First-principles data

Calculations on a freestanding (110) thin film (t = 1.8 nm) of TiN (Fm-3m) (12 atomic layers, 300 K, current along [001]) with PBEsol on rescaled r2SCAN geometries (remark: not checked against measurements; functionals differ widely on its moments) yield a ballistic electrical conductance per unit width with a rigid -0.2 eV shift of the Fermi level of 21.3 G₀/nm, a ballistic electrical conductance per unit width with a rigid -0.1 eV shift of the Fermi level of 22.2 G₀/nm, a ballistic electrical conductance per unit width with a rigid +0.1 eV shift of the Fermi level of 23.7 G₀/nm and a ballistic electrical conductance per unit width with a rigid +0.2 eV shift of the Fermi level of 23.7 G₀/nm. Calculations on a free-standing 1.84 nm thick (111) film of Al (Fm-3m) (8 atomic layers, 300 K, current along [10-1]) with r2SCAN (remark: not checked against measurements) yield a ballistic conductance normalised to width of 25.8 G₀/nm, a ballistic conductance per unit cross-sectional area of 1.08 ×10¹⁵ S/m², a ballistic conductance per area normalized to the bulk value of 0.790 and a conductivity relative to bulk at the same constant relaxation time of 0.649. With RPBE on rescaled r2SCAN geometries, we obtain for a freestanding (110) thin film (t = 0.95 nm) of Ir (Fm-3m) (7 atomic layers, 300 K, current along [1-10]) (remark: not checked against measurements) a ballistic conductance normalised to width of 20.4 G₀/nm, a ballistic conductance per unit cross-sectional area of 1.64 ×10¹⁵ S/m², a ballistic conductance per area normalized to the bulk value of 0.823 and a conductivity relative to bulk at the same constant relaxation time of 0.560. With PBEsol on rescaled r2SCAN geometries, we obtain for a freestanding (100) thin film (t = 0.61 nm) of Al3Sc (Pm-3m) (3 atomic layers, both faces Al-terminated, with 6 F atoms/nm² adsorbed in an ordered layer on the top face, 300 K, current along [010]) (remark: not checked against measurements) a ballistic electrical conductance per unit width with a rigid -0.2 eV shift of the Fermi level of 4.69 G₀/nm, a ballistic electrical conductance per unit width with a rigid -0.1 eV shift of the Fermi level of 4.92 G₀/nm, a ballistic electrical conductance per unit width with a rigid +0.1 eV shift of the Fermi level of 5.82 G₀/nm and a ballistic electrical conductance per unit width with a rigid +0.2 eV shift of the Fermi level of 5.22 G₀/nm. Calculations on a free-standing 0.71 nm thick (111) film of Au (Fm-3m) (3 atomic layers, 300 K, current along [10-1]) with PBEsol on rescaled r2SCAN geometries (remark: not checked against measurements) yield a ballistic electrical conductance per unit width with a rigid -0.2 eV shift of the Fermi level of 8.44 G₀/nm, a ballistic electrical conductance per unit width with a rigid -0.1 eV shift of the Fermi level of 8.90 G₀/nm, a ballistic electrical conductance per unit width with a rigid +0.1 eV shift of the Fermi level of 9.19 G₀/nm and a ballistic electrical conductance per unit width with a rigid +0.2 eV shift of the Fermi level of 9.16 G₀/nm. With RPBE on rescaled r2SCAN geometries, we obtain for a freestanding (100) thin film (t = 1.14 nm) of Rh (Fm-3m) (6 atomic layers, with 6.9 H atoms/nm² adsorbed in an ordered layer on the top face, 300 K, current along [011]) (remark: not checked against measurements) a ballistic conductance normalised to width of 20.3 G₀/nm, a ballistic conductance per unit cross-sectional area of 1.36 ×10¹⁵ S/m², a ballistic conductance per area normalized to the bulk value of 0.603, a conductivity relative to bulk at the same constant relaxation time of 0.424 and a ballistic conductance relative to the clean film along the same crystal direction of 0.756. Calculations on a freestanding (111) thin film (t = 1.24 nm) of Cu (Fm-3m) (6 atomic layers, with 9 F atoms/nm² adsorbed in an ordered layer on the top face, 300 K, current along [10-1]) with r2SCAN (remark: not checked against measurements) yield a ballistic conductance normalised to width of 13.9 G₀/nm, a ballistic conductance per unit cross-sectional area of 0.868 ×10¹⁵ S/m², a ballistic conductance per area normalized to the bulk value of 0.739, a conductivity relative to bulk at the same constant relaxation time of 0.562 and a ballistic conductance relative to the clean film along the same crystal direction of 0.719. With RPBE on rescaled r2SCAN geometries, we obtain for a freestanding (100) thin film (t = 0.83 nm) of IrSi (Pnma) (9 atomic layers, both faces Si-terminated and cut 1.00 Å above the next Ir layer, 300 K, current along [001]) (remark: not checked against measurements) a ballistic electrical conductance per unit width with a rigid -0.2 eV shift of the Fermi level of 7.18 G₀/nm, a ballistic electrical conductance per unit width with a rigid -0.1 eV shift of the Fermi level of 6.20 G₀/nm, a ballistic electrical conductance per unit width with a rigid +0.1 eV shift of the Fermi level of 6.09 G₀/nm and a ballistic electrical conductance per unit width with a rigid +0.2 eV shift of the Fermi level of 6.00 G₀/nm. With PBEsol on rescaled r2SCAN geometries, we obtain for a freestanding (001) thin film (t = 3.05 nm) of TiAl (P4/mmm) (indices of the four-atom cell, 15 atomic layers, both faces Al-terminated, 300 K, current along [1-10]) (remark: not checked against measurements) a ballistic electrical conductance per unit width with a rigid -0.2 eV shift of the Fermi level of 31.1 G₀/nm, a ballistic electrical conductance per unit width with a rigid -0.1 eV shift of the Fermi level of 31.5 G₀/nm, a ballistic electrical conductance per unit width with a rigid +0.1 eV shift of the Fermi level of 26.2 G₀/nm and a ballistic electrical conductance per unit width with a rigid +0.2 eV shift of the Fermi level of 24.0 G₀/nm. Calculations on a freestanding (111) thin film (t = 0.62 nm) of NiSi2 (Fm-3m) (6 atomic layers, both faces Si-terminated and cut 0.78 Å above the next Ni layer, with 8 Cl atoms/nm² adsorbed in an ordered layer on the top face, 300 K, current along [1-21]) with PBEsol on rescaled r2SCAN geometries (remark: not checked against measurements) yield a ballistic conductance normalised to width of 5.56 G₀/nm, a ballistic conductance per unit cross-sectional area of 0.693 ×10¹⁵ S/m², a ballistic conductance per area normalized to the bulk value of 1.14 and a conductivity relative to bulk at the same constant relaxation time of 1.08. Calculations on a free-standing 0.61 nm thick (111) film of CoSi2 (Fm-3m) (6 atomic layers, both faces Si-terminated and cut 0.77 Å above the next Co layer, with 8.2 F atoms/nm² adsorbed in an ordered layer on the top face, 300 K, current along [10-1]) with RPBE on rescaled r2SCAN geometries (remark: not checked against measurements) yield a ballistic conductance normalised to width of 4.36 G₀/nm, a ballistic conductance per unit cross-sectional area of 0.543 ×10¹⁵ S/m², a ballistic conductance per area normalized to the bulk value of 0.694, a conductivity relative to bulk at the same constant relaxation time of 0.628 and a ballistic conductance relative to the clean film along the same crystal direction of 0.527. With RPBE on rescaled PBEsol geometries, we obtain for a free-standing 0.8 nm thick (110) film of CoAl (Pm-3m) (4 atomic layers, with 8.9 N atoms/nm² adsorbed in an ordered layer on the top face, 300 K, current along [001]) (remark: not checked against measurements) a ballistic conductance normalised to width of 5.49 G₀/nm, a ballistic conductance per unit cross-sectional area of 0.524 ×10¹⁵ S/m², a ballistic conductance per area normalized to the bulk value of 1.12, a conductivity relative to bulk at the same constant relaxation time of 0.543 and a ballistic conductance relative to the clean film along the same crystal direction of 0.595. With r2SCAN, we obtain for a free-standing 0.67 nm thick (110) film of W (Im-3m) (3 atomic layers, with 7 F atoms/nm² adsorbed in an ordered layer on the top face, 300 K, current along [1-1-1]) (remark: not checked against measurements) a ballistic conductance normalised to width of 8.20 G₀/nm, a ballistic conductance per unit cross-sectional area of 0.944 ×10¹⁵ S/m², a ballistic conductance per area normalized to the bulk value of 1.13, a conductivity relative to bulk at the same constant relaxation time of 0.692 and a ballistic conductance relative to the clean film along the same crystal direction of 0.703. With PBEsol on rescaled r2SCAN geometries, we obtain for a freestanding (010) thin film (t = 1.09 nm) of TiSi (Pnma) (6 atomic layers, 300 K, current along [100]) (remark: not checked against measurements) a ballistic conductance normalised to width of 3.48 G₀/nm, a ballistic conductance per unit cross-sectional area of 0.249 ×10¹⁵ S/m², a ballistic conductance per area normalized to the bulk value of 0.980 and a conductivity relative to bulk at the same constant relaxation time of 0.456. Calculations on a freestanding (110) thin film (t = 1.06 nm) of IrAl (Pm-3m) (5 atomic layers, with 7.9 N atoms/nm² adsorbed in an ordered layer on the top face, 300 K, current along [001]) with RPBE on rescaled r2SCAN geometries (remark: not checked against measurements) yield a ballistic conductance normalised to width of 8.54 G₀/nm, a ballistic conductance per unit cross-sectional area of 0.617 ×10¹⁵ S/m², a ballistic conductance per area normalized to the bulk value of 1.79, a conductivity relative to bulk at the same constant relaxation time of 1.63 and a ballistic conductance relative to the clean film along the same crystal direction of 0.795. With r2SCAN, we obtain for a freestanding (100) thin film (t = 0.72 nm) of NiAl (Pm-3m) (5 atomic layers, both faces Al-terminated, with 6.1 H atoms/nm² adsorbed in an ordered layer on the top face, 300 K, current along [010]) (remark: not checked against measurements) a ballistic conductance normalised to width of 7.02 G₀/nm, a ballistic conductance per unit cross-sectional area of 0.760 ×10¹⁵ S/m², a ballistic conductance per area normalized to the bulk value of 0.769 and a conductivity relative to bulk at the same constant relaxation time of 0.862.